harmonic transition-state theory on rev-vdW-DF2 run on the reaction cyclo[C(O)CH2CHCHCHCH2CH2CH]* → cyclo[C(O)CH2CHCHCHCHCH2CH]* + H* on Cu(111) (remark: this method missed its lab check on barriers) finished: log10 of the forward rate constant in s⁻¹ (200 °C) = 6.6, log10 of the forward rate constant in s⁻¹ (300 °C) = 7.7, log10 of the forward rate constant in s⁻¹ (400 °C) = 8.6, log10 of the backward rate constant in s⁻¹ (300 °C, per site at unit coverages) = 8.6
rev-vdW-DF2//r²SCAN+rVV10 run on otherwise H-saturated Si(110), reaction Cl* + H* → HCl(g) (recombinative desorption) at two bonded surface atoms (Si-Cl and Si-H), 1.25 nm² cell (remark: r2SCAN+rVV10 missed its lab check on barriers) finished: activation barrier = 2.58 eV, reverse barrier (from the adsorbed products) = 0.01 eV, overall barrier (largest rise from any state to a later one, desorption included) = 2.85 eV
ωB97M-V//ωB97X-D3(BJ) run on the gas-phase dissociative ionization e⁻ + MnOBr2 → MnBr2 + O⁺ + 2 e⁻ (remark: not checked against measurements; the double hybrid and the other functionals disagree) finished: thermochemical threshold energy at 0 K = 15.90 eV
HSE06 + Boltzmann transport with a constant mean free path run on hafnium tin carbide MAX phase, r2SCAN structure (remark: the same calculation in r2SCAN missed its lab check) finished: ordinary weak-field Hall coefficient at 295 K (negative if electron-like) (field along a) = -1.47 ×10⁻¹⁰ m³/C, ordinary weak-field Hall coefficient at 295 K (negative if electron-like) (field along c) = -1.24 ×10⁻¹⁰ m³/C, ordinary weak-field Hall coefficient at 295 K (negative if electron-like) (averaged over directions) = -1.40 ×10⁻¹⁰ m³/C
LDA on r²SCAN+rVV10 geometries run on t-Hf0.5Zr0.5O2 (100) slab in vacuum (P42/nmc, 8 cation layers), indexed on a 3.6 × 3.6 × 5.2 Å cell, Hf and Zr in alternate planes, with 1 × (O replaced by NH) on each face per 37 Å² cell (remark: not checked against measurements; the film left that phase as it relaxed, and what it became depends on the search; rough, as the bare film leaves this phase) finished: energy change from the bare film (per O replaced by NH, taking up NH3 and giving off H2O, negative if favorable) = 1.099 eV
ωB97M-V/C-PCM//B3LYP-D4 run on conversion of HF and GeH2(OH)(SiH3) to H2O and GeH2F(SiH3) in an aqueous medium, undissociated molecules at 1 mol/L in pure water, no explicit solvent (remark: checked against only a few measurements) finished: Gibbs energy of reaction at 25 °C = -28.4 kJ/mol
transition-state theory on rev-vdW-DF2//r²SCAN+rVV10 run on amorphous SiO2 surface with an OH density of 4.1 nm⁻², tricarbonyl(cycloheptatriene)molybdenum adsorbed on a full inhibitor layer of butylphosphonic acid (bound by BuPO3H2 + OH* → PC4H10O3* + H2O; 3.4 per nm²), less one molecule per cell,, 1.45 nm² cell, gas at 10 Pa (remark: not checked against measurements; one patch of a glass that a learned potential made; the slab has a lower form; with estimated vibrations) finished: log10 of the equilibrium fractional coverage by the intact molecule, ignoring reactions (250 °C) = -9.3
r²SCAN with semicore states run on a-InGaZnO (In:Ga:Zn = 3:1:2), In atom (bonded to 5 O at 2.08 to 2.23 Å) (the lower in coupling of 2 such), defect-free, quenched sample 1 (remark: such values missed their lab check, which had only other elements; a learned potential made the glass) finished: quadrupole coupling C_Q of ¹¹⁵In = -140 MHz
ωB97M-V/SMD//B3LYP-D4 with no outer waters run on [BiCl5(H2O)]²⁻ dianion in the aqueous phase, octahedral, singlet finished: HOMO energy = -8.515 eV, LUMO energy (may be a diffuse state) = 0.677 eV, continuum solvation energy = -697.1 kJ/mol, dipole moment (about the center of mass) = 7.67 D
LAK on r²SCAN geometries run on amorphous In-Ga-Zn oxide (In:Ga:Zn = 4:1:1), In atom (bonded to 5 O; 3.90 Å from the defect) at an O vacancy (charge 0; the missing O was bonded to 3 In and 1 Zn; nearest metals Zn at 1.9 Å, In at 2.0 Å, In at 2.1 Å, In at 2.3 Å and In at 3.7 Å) (remark: such values missed their lab check, which had only other elements; a learned potential made the glass; it may ionize in a larger cell) finished: quadrupole coupling C_Q of ¹¹⁵In = -210 MHz
harmonic transition-state theory on optB88-vdW//rev-vdW-DF2 run on bond-breaking step MoO2I2* → MoO2I* + I* on oxygen-precovered molybdenum (110), 10.7 O nm⁻², 1.12 nm² cell (remark: the same calculation in rev-vdW-DF2 missed its lab check on clean surfaces' barriers; the layer has a lower arrangement that the search missed; the barrier may be far too high, as the path may not begin at the reactant's lowest pose; the layer rearranges into a higher form than its reference, and a lower one may exist; no saddle was found on the path) finished: log10 of the reaction probability per collision from the gas (300 °C, if the layer doesn't block it) = 0.0
DFT-PBEsol run on rock salt GaN with Sc on 41.7% of the cation sites, stress-free, one quasi-random Ga28Sc20N48 cell (remark: the same calculation in r2SCAN+rVV10 missed its lab check) finished: energy relative to the wurtzite phase = 198.9 meV per formula unit
DFT-r2SCAN run on HfSiO4 (space group I41/amd), P on Si's site, charge +1, D2d symmetry, local vibrational mode: the only one (remark: may lie within the host's longitudinal optical band) finished: share of the mode's kinetic energy (on the defect's P) = 0.29, share of the mode's kinetic energy (on an O 1.54 Å from the defect's P, the highest in share of 4 such) = 0.11, share of the mode's kinetic energy (on an O 1.54 Å from the defect's P, the 2nd highest in share of 4 such) = 0.11, share of the mode's kinetic energy (on an O 1.54 Å from the defect's P, the 3rd highest in share of 4 such) = 0.11, share of the mode's kinetic energy (on an O 1.54 Å from the defect's P, the 4th highest in share of 4 such) = 0.11, angle of the motion from the c axis (for the defect's P) = 0 degrees
LAK + Landauer transport run on the Σ5 (210)[001] symmetric tilt grain boundary in bcc W (remark: the same calculation in r2SCAN missed its lab check) finished: specific resistance = 1.59 fΩ m², mean electron reflection probability = 54.3 %, Landauer conductance per area = 0.3411 ×10¹⁵ S/m²
B2GP-PLYP-D3(BJ)//ωB97X-D3(BJ) run on the gas-phase dissociative electron attachment e⁻ + Mo(CO)3(PMe3) → Mo(CO)2(PMe3)⁻ + CO (remark: not checked against measurements) finished: thermochemical threshold energy at 0 K = 1.05 eV
RPBE + harmonic transition-state theory on rescaled r²SCAN geometries and vibrations run on titanium mononitride (TiN) (space group Fm-3m), interstitial Cl (Cl_i) diffusion, at rest Cl takes a site of N and pushes that atom out, under 1 bar each of HCl and H2, as if the solution stayed dilute and no compound formed (remark: not checked against measurements; the small cell strains the interstitial, raising its energy; the small cell strains the saddle, raising its energy) finished: log10 of the permeability in atoms/(m s) (100 °C) = -141.2, log10 of the permeability in atoms/(m s) (400 °C) = -70.7, log10 of the permeability in atoms/(m s) (800 °C) = -37.9
r²SCAN+rVV10 run on silicon-alloyed rutile TiO2 containing 2 Si in place of Ti per 8 formula units, one quasi-random cell, stress-free, space group Cm, the ideal rutile cell's axes a ≤ b (remark: not checked against measurements) finished: lattice constant a = 4.519 Å, lattice constant b = 4.519 Å, lattice constant c = 2.883 Å, volume per formula unit = 29.42 Å³, largest deviation of a cell angle from 90° = 1.4 degrees
r²SCAN + T-matrix and Boltzmann transport run on carbon (C) (space group Fd-3m), Cl interstitial (Cl_i), charge +1, no free-carrier scattering, 1e20 defects/cm³ (remark: this method missed its lab check on dopants that give free carriers) finished: mean phonon-defect scattering rate (4 THz) = 3.9 ns⁻¹, mean phonon-defect scattering rate (6 THz) = 280 ns⁻¹, mean phonon-defect scattering rate (8 THz) = 34 ns⁻¹, mean phonon-defect scattering rate (12 THz) = 210 ns⁻¹, mean phonon-defect scattering rate (16 THz) = 150 ns⁻¹, mean phonon-defect scattering rate (24 THz) = 170 ns⁻¹
PBEsol on r²SCAN geometries run on tantalum metal (Ta) (space group Im-3m), Ti solute atom at an Ta lattice site, coherent TB on (112),, after sliding sideways from the ideal structure (remark: not checked against measurements) finished: segregation energy (on the site nearest the fault plane, negative if bound) = -0.109 eV
optB88-vdW//rev-vdW-DF2 run on reaction NiCp(NO)* → Ni(cyclo[CCHCHCHCH])(NO)* + H* on Ni-terminated δ-Ni2Si(100) (axes b < a < c) (remark: the same calculation in rev-vdW-DF2 missed its lab check) finished: activation barrier from the adsorbed reactant = 1.21 eV, energy of the transition state relative to the gas-phase reactant = -1.66 eV
transition-state theory with Eckart tunneling on PBE0-D3(BJ)//ωB97X-D3(BJ) run on the gas-phase protolysis NbBr5 + HCl → NbBr4Cl + HBr (remark: the same calculation in ωB97M-V missed its lab check on rates) finished: log10 of the rate constant in cm³ molecule⁻¹ s⁻¹ (100 °C, high-pressure limit) = -15.2, log10 of the rate constant in cm³ molecule⁻¹ s⁻¹ (200 °C, high-pressure limit) = -14.7, log10 of the rate constant in cm³ molecule⁻¹ s⁻¹ (300 °C, high-pressure limit) = -14.4, log10 of the rate constant in cm³ molecule⁻¹ s⁻¹ (400 °C, high-pressure limit) = -14.2
CCSD(T)//ωB97X-D3(BJ) run on the gas-phase dissociative electron attachment e⁻ + ZrOBr → ZrO⁻ + Br (remark: not checked against measurements; some of this molecule's thresholds have a large triples correction) finished: thermochemical threshold energy at 0 K = 2.87 eV
DFT-r2SCAN run on a-InGaZnO (In:Ga:Zn = 1:2:1), Zn atom (bonded to 4 O; 3.59 Å from the defect) at an O vacancy holding one H (charge +1; as H on metal; the missing O was bonded to 3 Ga; nearest metals Ga at 1.9 Å, Ga at 2.3 Å, Ga at 2.3 Å, Zn at 2.5 Å and Ga at 3.4 Å) (remark: not checked against measurements; a learned potential made the glass; without the cell's charged background, about 0.2 eV higher per unit of positive charge; with the core hole its sign may differ) finished: initial-state Zn 1s binding-energy shift (relative to its element's mean in the defect-free film) = 0.34 eV, initial-state Zn 1s binding-energy shift (relative to the same atom without the defect) = -0.01 eV
DFT-r2SCAN run on t-ZrO2 (P42/nmc), clamped to the polar phase's (001) plane at +1% biaxial strain, in its own lowest orientation (remark: not checked against measurements) finished: mean optical permittivity = 5.03
optB88-vdW//rev-vdW-DF2 run on the reaction SiHF2* → SiHF* + F* on Si-terminated C54-TiSi2(111) (remark: not checked against measurements) finished: reaction energy (each species adsorbed separately) = 0.23 eV
r²SCAN-D4//ωB97X-D3(BJ) run on dissociative electron ionisation of isolated TaF5(OH2) (products: TaF5, H2O⁺, 2 e⁻) (remark: not checked against measurements) finished: thermochemical threshold energy at 0 K = 13.25 eV
CCSD(T)//ωB97X-D3(BJ) run on the gas-phase dissociation TaCl2Br2 → TaCl2Br + Br (remark: not checked against measurements; a ground state's spin is unsure) finished: bond dissociation energy at 0 K = 3.74 eV
HSE06-D3//r²SCAN+rVV10 run on adsorbed F2 on 4H-SiC(0001):H with every surface Si site bearing one H, coverage 1.02 per nm², intact (remark: not checked against measurements; at best metastable, as a reacted form is lower in r2SCAN+rVV10) finished: adsorption energy (negative if bound) = -0.06 eV
ωB97M-V//ωB97X-D3(BJ) run on gas-phase dissociation OiPr → MeCHO + CH3, parent molecule: isopropoxyl radical (remark: not checked against measurements) finished: bond dissociation energy at 0 K = 0.29 eV
optB88-vdW//rev-vdW-DF2 run on the reaction Ru(Me-amd)2(CO)2* → Ru(CH3NC(CH3)NCH2)(Me-amd)(CO)2* + H* on Al-terminated RuAl(100), Me-amd: N,N'-dimethylacetamidinate (remark: this method puts whole depositions too far uphill) finished: reaction energy (each species adsorbed separately) = -1.97 eV
CCSD(T)//PBE0-D3(BJ) run on gas-phase reaction ZnMe(vinyl) → ZnMe + vinyl (remark: not checked against measurements) finished: bond dissociation enthalpy at 298 K = 351.2 kJ/mol
r²SCAN+rVV10 run on Sc-substituted polar orthorhombic ZrO2 with Sc on 18.8% of cation sites and 4.69% of the O sites vacant to compensate it, stress-free, one quasi-random Zr26Sc6O61 cell, uniform polarization reversal through the tetragonal structure (remark: a more distorted form of the stress-free polar phase is lower) finished: mean travel of the anions relative to the cations = 0.422 Å, effective charge of an anion over its travel = -2.01 e